Formula & Symmetry & Case & Method & Remark & Result \\
\hline
FeSn$_{2}$Zr$_{6}$ & P$\bar{6}$2m, #189 & - & LDA & - & density of states within about 0.4 eV of the Fermi level 1.064 states/eV per atom \\
EuI2 & P21/c & Te substituting for I (4-fold site), 1 in 16 & GGA-PBEsol & - & net spin moment of the cell 55 μB; largest spin moment on one atom 6.868 μB \\
Ru$_{2}$Si$_{2}$Yb & - & thin (100)-oriented layer, ~8 Å thick, outermost Ru replaced by Co & r²SCAN & 4f levels left out & calculated band gap 0.00 eV \\
PdRb$_{2}$Se$_{2}$ & Immm, #71 & (1 0 0) face, 5.7 Å thick film & GGA-PBEsol & doubtful & work function 3.06 eV \\
NiO$_{2}$Rb$_{3}$ & P4$_{2}$/mnm, #136 & (1 0 0) face, 9.3 Å thick film & HSE06 & - & net magnetic moment 0.17 μB per atom \\
ordered W$_{0.5}$Mo$_{0.5}$Se$_{0.5}$Te$_{1.5}$ & - & atomically thin sheet & revTPSS & doubtful & ionization potential 5.13 eV \\
MoV$_{2}$ & Fd$\bar{3}$m, #227 & - & GGA-PBEsol & - & density of states within about 0.4 eV of the Fermi level 0.841 states/eV per atom \\
NaLaNiWO6 & P21/m & Ca substituting for Na, 1 in 4 & PBEsol+DMFT & - & largest lasting moment of a d shell in the paramagnet 1.859 μB; largest instantaneous moment of a d shell 1.906 μB \\
Co$_{4}$CuFePdPt$_{5}$ & Pm, #6 & - & MACE-MPA-0 (machine-learned potential) & - & transverse speed of sound in a polycrystal 2.516 km/s; elastic Debye temperature 350.4 K \\
W2MoVTe8 & P3m1 & Sb substituting for Te (site 3 of 8), 1 in 24 & SCAN+rVV10 & - & calculated widest gap near the Fermi level 0.248 eV; calculated gap between filled and empty levels 0.248 eV \\
InAl3AsSb3 & Pm & - & r²SCAN & - & volume 29.1 Å³ per atom \\
titanium(III) sulfide (Ti$_{2}$S$_{3}$) & P$\bar{3}$1c, #163 & v$_\text{Ti}^{×}$ defect (site 1 of 3), 40-atom cell, Ti-rich growth conditions & PET-MAD-S 1.6 (machine-learned potential) & - & formation energy 3.64 eV \\
CN$_{2}$Ta$_{3}$ & P$\bar{6}$m2, #187 & Si$_\text{C}$ defect, 12.5% Si doping & HSE06 & - & density of states within about 0.4 eV of the Fermi level 0.323 states/eV per atom \\
GeMgSr & Pnma, #62 & P$_\text{Ge}$ defect, 1 in every 8 substituted & HSE06 & doubtful: a missing or small moment may come from starting with too little spin, or none & calculated widest gap near the Fermi level 0.426 eV; calculated gap between filled and empty levels 0.000 eV; net spin moment of the cell 0.000 μB; largest spin moment on one atom 0.000 μB \\
InGa4Sb5 & I-4 & - & HSE06 & - & calculated smallest direct gap 0.606 eV \\
C$_{3}$Ge$_{2}$Sn$_{3}$ & Pm, #6 & - & vdW-DF3-opt1 & - & density of states within about 0.4 eV of the Fermi level 0.089 states/eV per atom \\
ordered W$_{0.25}$Mo$_{0.75}$SeTe & Cm, #8 & atomically thin sheet, 2 monolayers & rVV10 & doubtful & ionization potential 5.53 eV \\
AlGa$_{4}$InSb$_{6}$ & Pm, #6 & Al$_\text{Sb}^{×}$ defect (site 5 of 6), pure-element reservoirs, 24-atom supercell & GGA-PBEsol & - & formation energy 1.38 eV \\
SnGeSSe3 & C2/m & neutral Se-on-Sn antisite, 24-atom cell & r2SCAN+D3(BJ) & - & calculated widest gap near the Fermi level 0.312 eV; calculated gap between filled and empty levels 0.312 eV \\
MoTa$_{2}$ & C2/m, #12 & (1 0 0) face, 8.0 Å thick film & HSE06 & - & density of states within about 0.2 eV of the Fermi level 0.817 states/eV per atom \\
CuLa$_{2}$Pd$_{2}$ & C2/m, #12 & Zn$_\text{Cu}$ defect, 1 in every 6 substituted & r²SCAN & - & lattice constant a 9.729 Å; lattice constant b 5.691 Å; lattice constant c 4.582 Å; mean distance from the doped site to its 4 nearest neighbours 2.710 Å; change in volume per atom 0.484 % \\
Ca5AuZn4 & P4/mmm & (110) surface, 5.1 Å film & GGA-PBEsol & - & density of states within about 0.2 eV of the Fermi level 0.665 states/eV per atom \\
Ca$_{2}$Cu$_{4}$PSi$_{3}$ & P4mm, #99 & Cu$_\text{Si}^{×}$ defect (site 3 of 3), 40 atoms per supercell & r²SCAN & - & density of states within about 0.4 eV of the Fermi level 0.265 states/eV per atom \\
Cu$_{2}$O$_{8}$Ru$_{3}$ & C2/m, #12 & (1 0 0) face, 14.1 Å thick film & LDA & doubtful: it includes the strain energy of another functional's geometry & surface energy 0.61 J/m² \\
La$_{2}$O$_{12}$Y$_{2}$Zr$_{3}$ & R$\bar{3}$, #148 & Sc$_\text{La}$ defect, 1 in every 4 substituted & r²SCAN & - & substitution energy 0.43 eV \\
rhombohedral neodymium oxyfluoride & - & (0001) face, 6.5 Å thick film & HISS & - & ionization potential 7.27 eV \\
S$_{2}$Se$_{4}$Sn$_{2}$Ti & C2/m, #12 & - & HSE06+D3 & - & volume 24.4 Å³ per atom \\
CdPbS$_{2}$ & P1, #1 & - & r²SCAN & - & lattice constant a 4.035 Å; lattice constant b 6.999 Å; lattice constant c 10.70 Å \\
orthorhombic calcium ferrate(IV) & - & H$_\text{i}^{×}$ defect, 40 atoms per supercell & HSE06 & doubtful: the cells may differ in a second way, such as a distortion that only some of them made, so their differences needn't come from the stated change & density of states within about 0.4 eV of the Fermi level 0.066 states/eV per atom \\
Ba$_{2}$Br$_{2}$FH & P$\bar{4}$m2, #115 & Se$_\text{Br}$ defect, 1 in every 8 substituted & r²SCAN & - & lattice constant a 4.535 Å; lattice constant c 7.424 Å; mean distance from the doped site to its 9 nearest neighbours 3.355 Å; change in volume per atom 0.320 % \\
ordered In$_{0.25}$Al$_{0.5}$Ga$_{0.25}$As$_{0.5}$Sb$_{0.5}$ & Cm, #8 & - & HSE06 & - & formation energy -0.35 eV per atom \\
LaIrAl & P-62m & - & GGA-PBEsol & - & bulk modulus 112 GPa \\